First-principles data

Compound & Case & Functional & Remark & Result \\
\hline
amorphous In-Zn oxide (In:Zn = 1:3) & Zn atom (bonded to 4 O; 2.47 Å from the defect) at interstitial H (charge +1; as a hydroxyl; nearest metals Zn at 2.4 Å, Zn at 2.4 Å, Zn at 2.5 Å, Zn at 2.5 Å and In at 3.0 Å) & DFT-r2SCAN & not checked against measurements; a learned potential made the glass; includes a lasting rearrangement of the glass; without the cell's charged background, about 0.2 eV higher per unit of positive charge; with the core hole its sign may differ & Zn 1s binding energy shift without final-state effects, relative to the Zn average in the defect-free film 0.03 eV; initial-state Zn 1s core-level binding energy shift relative to the same atom in the defect-free structure 0.03 eV \\
the reaction CHCHCHCHCHCH* + O* → CHCHCHCCHCH* + OH* on Rh(100) & - & rev-vdW-DF2 & - & C-H bond length in the transition state (breaking bond) 1.38 angstrom; length of the forming H-O bond in the transition state 1.24 angstrom; ν$_{imag}$ of the transition state (magnitude, slab frozen) 1435 1/cm; Bader charge on the adsorbate in the transition state (net) -1.14 e; ZPE correction to the forward barrier -0.16 eV \\
zinc on the hafnium site near the interface of a-HfO$_2$ on a-InGaZnO$_4$ & at a depth of 5.5 Å in amorphous HfO$_2$ from interface 2, 7-fold coordinated by O & HISS & one site in one model; involves a charge at which the stack's own anions bond to each other; the same calculation in HSE06 missed its lab check & 0/-2 CTL referenced to the VBM of amorphous InGaZnO$_4$ 2.29 eV \\
Re in the symmetric tilt Σ3(112)/[1$\bar{1}$0] GB of fcc Cu & Γ = 1/0.63 atoms/nm² & RPBE & only its sign in r2SCAN was checked against measurements & Rice-Wang embrittlement energy per solute atom, signed negative for embrittlers and positive for cohesion enhancers, solute not redistributed after cleavage 0.79 eV \\